| crystal | space group | system | theory | ε⊥ (normal to the (11-20) plane) [%] |
|---|---|---|---|---|
| Ga5AlN2P4 | P3m1 | +0.8% biaxial strain in the (11-20) plane | DFT-r2SCAN | -0.585 |